Calculations on TaAg (P4/nmm) (+3% shear strain between [110] and [001]) with r²SCAN yield a density of states within about 0.2 eV of the Fermi energy of 0.780 states/eV per atom, a mean magnitude of the group velocity on the Fermi surface of 4.312 10⁵ m/s, a strain energy Es of 3.885 meV atom⁻¹ and a shearing stress (τ) of 2.373 GPa. With TPSS, we obtain for orthorhombic HfZrTi2Si4 (Pmmm) (at 12 GPa) a density of states within about 0.2 eV of the Fermi energy of 0.484 states/eV per atom. With SCAN, we obtain for hexagonal ZrTi5 (P-6m2) a density of states within about 0.2 eV of the Fermi energy of 0.865 states/eV per atom. With r²SCAN, we obtain for Ni2PAs (C2/m) (+1.6% biaxial strain in the (100) plane) a density of states within about 0.2 eV of the Fermi energy of 0.424 states/eV per atom. With r²SCAN, we obtain for Pd4GeSi3 (R3) a density of states within about 0.2 eV of the Fermi energy of 0.268 states/eV per atom. Calculations on orthorhombic Nb3V3SnGe (Pmm2) with TPSS yield a density of states within about 0.2 eV of the Fermi energy of 1.313 states/eV per atom. With GGA-PBEsol, we obtain for tetragonal Cs2LiInI6 (P4/mmm) (at 0.5 GPa) (remark: doubtful) a density of states within about 0.2 eV of the Fermi energy of 0.165 states/eV per atom. With rSCAN, we obtain for antiperovskite Cr3PtN a density of states within about 0.2 eV of the Fermi energy of 0.873 states/eV per atom, a spin polarization near the Fermi level of 59.28 % and a maximum local spin moment of 2.046 μB. Calculations on PdAuSn4Sb4 (C222) (-1.2% uniaxial strain along [010]) with GGA-PBEsol (remark: doubtful) yield a density of states within about 0.2 eV of the Fermi energy of 0.463 states/eV per atom and a strain energy Es of 0.829 meV atom⁻¹. Calculations on Na3Sb (Pmm2) (at 2 GPa) with WC (remark: doubtful) yield a density of states within about 0.2 eV of the Fermi energy of 0.205 states/eV per atom and a mean magnitude of the group velocity on the Fermi surface of 7.134 10⁵ m/s. Calculations on L12 NbZn3 with GGA-PBE yield a density of states within about 0.2 eV of the Fermi energy of 0.359 states/eV per atom, a mean magnitude of the group velocity on the Fermi surface of 5.330 10⁵ m/s, a modulus of rigidity (Hill average) of 73.47 GPa, a polycrystalline Young's modulus (Hill) of 184.0 GPa, an elastic stiffness coefficient c11 of 195.3 GPa and an elastic stiffness coefficient c12 of 88.07 GPa. Calculations on tetragonal ZrHfN2 (P4/mmm) with r²SCAN yield a density of states within about 0.2 eV of the Fermi energy of 0.299 states/eV per atom, a mean magnitude of the group velocity on the Fermi surface of 10.54 10⁵ m/s, a modulus of rigidity (Hill average) of 163.7 GPa, a polycrystalline Young's modulus (Hill) of 409.4 GPa, an elastic stiffness coefficient c11 of 487.9 GPa and an elastic stiffness coefficient c12 of 222.6 GPa. With r2SCAN+D4, we obtain for monoclinic Ga2AlSb3 (C2/m) (+1% biaxial strain in the (001) plane) a density of states within about 0.2 eV of the Fermi energy of 0.330 states/eV per atom. With r2SCAN+SOC, we obtain for rhombohedral ZnSnAsSb (R3m) (+1% uniaxial strain along [1-100]) (remark: doubtful) a density of states within about 0.2 eV of the Fermi energy of 0.025 states/eV per atom. With GGA-PBE, we obtain for VMoN2 (P-6m2) (-1% biaxial strain in the (0001) plane) a density of states within about 0.2 eV of the Fermi energy of 0.529 states/eV per atom, a strain energy Es of 4.182 meV atom⁻¹ and an average in-plane stress (σxx + σyy)/2 (tensile > 0) of -6.934 GPa. Calculations on WReSe3Te (P3m1) (at 6 GPa) with rev-vdW-DF2 yield a density of states within about 0.2 eV of the Fermi energy of 0.584 states/eV per atom. Calculations on ZrPt2Se6 (P-3m1) (-1.2% biaxial strain in the (0001) plane) with rev-vdW-DF2 yield a density of states within about 0.2 eV of the Fermi energy of 0.149 states/eV per atom, a strain energy Es of 3.350 meV atom⁻¹ and an average in-plane stress (σxx + σyy)/2 (tensile > 0) of -1.967 GPa. Calculations on tetragonal Fe6PtAg (P4/mmm) with vdW-DF-cx yield a density of states within about 0.2 eV of the Fermi energy of 1.042 states/eV per atom, a spin polarization near the Fermi level of -62.49 % and a maximum local spin moment of 2.617 μB. With rSCAN, we obtain for cubic AgCuAuSn (F-43m) a density of states within about 0.2 eV of the Fermi energy of 0.221 states/eV per atom and a mean magnitude of the group velocity on the Fermi surface of 11.60 10⁵ m/s. With LDA, we obtain for hexagonal Cd3BiNAs2 (P-6m2) (at 6 GPa) a density of states within about 0.2 eV of the Fermi energy of 0.234 states/eV per atom. With LDA, we obtain for cubic Se (Pm-3m) (remark: doubtful) a density of states within about 0.2 eV of the Fermi energy of 0.467 states/eV per atom and a mean magnitude of the group velocity on the Fermi surface of 16.64 10⁵ m/s. With AM05, we obtain for orthorhombic Zr2TiVSi4 (Pmm2) (at 6 GPa) a density of states within about 0.2 eV of the Fermi energy of 0.497 states/eV per atom. Calculations on SmZnSi (P4/nmm) (-4.5% uniaxial strain along [100], other dimensions held) with GGA-PBE yield a density of states within about 0.2 eV of the Fermi energy of 2.399 states/eV per atom, a spin polarization near the Fermi level of 95.44 %, a maximum local spin moment of 5.484 μB, a strain energy Es of 16.05 meV atom⁻¹ and a uniaxial stress σ (positive in tension) of -5.595 GPa. Calculations on trigonal Ge3C (P3m1) (+4.5% shear strain between [1-100] and [0001]) with r2SCAN+D3(BJ) yield a density of states within about 0.2 eV of the Fermi energy of 0.143 states/eV per atom.